DFT results

GGA-PBEsol run on Σ15 (5-12)[11-2] symmetric tilt grain boundary in rock-salt MgO (remark: not checked against measurements) finished: separation work = 1.63 J/m2